TiN/o-Hf₀.₅Zr₀.₅O₂/TiN stack in short circuit ((001)-oriented Pca2_1 film, N-terminated (111) electrodes), 8 cation planes thick, ordered alloy, rock-salt TiN strained to fit the film, abrupt single-domain model, polarization counted from cubic fluorite, with 1/2 O removed for each outermost cation at its top interface, polarized away from the top interface, at the interface that the polarization points toward by r²SCAN+rVV10 (remark: not checked against measurements; the film reconstructed here) => number of contacts from film Hf to electrode Ti, normalized by interface area 11.4 per nm², minimum distance between Hf in the film and Ti in the electrode 3.20 Å, avg. contact length, film Hf to electrode Ti 3.53 Å